Within HSE06 on r2SCAN+rVV10 geometries, a vacuum-separated ZrO2 (010) slab containing 6 cation layers and constructed from the monoclinic structure (space group P21/c) (with 2 adsorbed HCl per face in a 27 Å² surface unit cell) (remark: not checked against measurements) is found to have a specific surface energy (mean of both faces, relative to the crystal and free HCl at 0 K) of -0.06 J/m^2, an energy above the monoclinic bulk (space group P21/c), with HCl referenced to the free molecule at 0 K of -17.3 meV per cation and a mean HCl uptake energy per molecule, relative to the adsorbate-free film (negative if downhill) of -1.136 eV.